rocksalt tin(II) telluride (Fm-3m), (001) facet, slab thickness = 19.2 Å; HSEsol (remark: doubtful: the step to a band edge, which was taken from another method's bands, may not hold here); calculated band gap 0.75 eV [measured: bulk SnTe (Fm-3m): band gap 0.18 eV]
zinc-blende GaP (F-43m); PBE+D3; longitudinal wave velocity of the polycrystalline aggregate 5.951 km s⁻¹; transverse wave speed cT in a polycrystalline solid 3.523 km s⁻¹; elastic-constant Debye temperature TD 422.2 K [measured: longitudinal speed of sound 6.32 km/s (298 K), transverse speed of sound 3.75 km/s, Debye temperature 445 K (cubic, 300 K)]
TaSiC2 (P3m1), neutral V_C center (next to 4 Ta), 32-atom cell, μi = μi(pure element); GGA-PBE; formation energy 0.69 eV
GaAlBi2 (P3m1), at a (0001) biaxial strain of +2%; PBE+D3; electronic DOS in a window of about ±0.4 eV centered on the Fermi energy 0.082 states/eV per atom
TaWSi4 (C2/m), Zr_Ta center, 1 out of 6; PW91; electronic DOS in a window of about ±0.4 eV centered on the Fermi energy 0.257 states/eV per atom
In4Se3S, Cd substituting for In (site 4 of 4) in a sheet, 12.5% Cd; GGA-PBEsol (remark: doubtful); E_vac − EF 5.89 eV
Zr2Ag (I4/mmm), (001) facet, slab thickness = 11.9 Å; r²SCAN; E_vac − EF 3.74 eV
L12 Fe3Pt (Pm-3m), (111) surface, 4.2 Å film; GGA-PBEsol; E_vac − EF 4.90 eV
Cs2PtC2 (P-3m1), neutral V_C center, 30-site supercell; r²SCAN (remark: doubtful); highest spin magnetic moment among all atomic sites 0.594 μB
Heusler LuCu2In, (110) facet, slab thickness = 4.6 Å; GGA-PBEsol; surface energy γ 1.39 J/m^2
K2ReI4Cl2 (I4/mmm); GGA-PBE; calculated band gap 0.60 eV
Ba2Mg4Pb3Sb (P-4m2); PET-OMat-S (machine-learned potential) (remark: doubtful: the cell and its end members may not have kept one structure); energy of mixing ΔE_mix (reference states: BaMg2Pb2 and BaMg2Sb2, both in space group P4/nmm) 17.49 meV/atom
HfZrSnSe6, neutral V_Hf center in a sheet, 36-site supercell; GGA-PBEsol (remark: doubtful: the moment doesn't fit the electron count, so bands are partly filled on this k-mesh); net μ_spin per cell 1.5 μB; highest spin magnetic moment among all atomic sites 0.144 μB
B19 WIr, (001) facet, slab thickness = 14.6 Å; PET-MAD-S 1.6 (machine-learned potential); surface energy γ 2.77 J/m^2
In5P2As3 (R3m); MACE-MPA-0+D3(BJ) (machine-learned potential); ΔHf -0.18 eV/atom
Sn3PtSe8 (C2/m), two-dimensional structure, 1 monolayer; rev-vdW-DF2; cleavage energy Ecl 0.31 J/m^2
LiAgMgC2O6 (P1); r2SCAN+rVV10 (remark: doubtful); orientationally averaged effective hole mass (harmonic average) 3.739 m0
NiAl (P213), (001) surface, 11.6 Å film; r²SCAN; electronic DOS in a window of about ±0.2 eV centered on the Fermi energy 0.313 states/eV per atom
Cd3ZnTeSe3 (R3m); GGA-PBE; D_calc 5.361 g/cc; mean distance to the closest neighbouring atom 2.601 angstrom; unit cell dimension a 8.741 angstrom; c 10.77 angstrom; mean interatomic distance between tellurium and its 4 nearest neighbouring atoms 2.777 angstrom; mean interatomic distance between selenium and its 4 nearest neighbouring atoms 2.654 angstrom
Pt2Ga3, (0001) film, about 10 Å thick, with In for the outermost Ga; GGA-PBEsol; mean distance to the closest neighbouring atom 2.577 angstrom; separation of the outermost nuclei along the surface normal 9.284 angstrom; substituent–host NN distance in the slab 2.720 angstrom
covellite copper monosulfide (P6_3/mmc), (0001) facet, slab thickness = 13.7 Å; GGA-PBEsol; E_vac − EF 3.84 eV
Sb4SeTe5 (Cm), (010) surface, 8.5 Å film; PET-OMat-S (machine-learned potential); surface energy γ 0.18 J/m^2
ZrSn2S6 (C2/m), two-dimensional structure, 1 monolayer; r2SCAN+D3(BJ); cleavage energy Ecl 0.29 J/m^2
tetradymite-type Bi2Te2Se, two-dimensional structure, 1 monolayer; vdW-DF2; VBM depth below vacuum 5.75 eV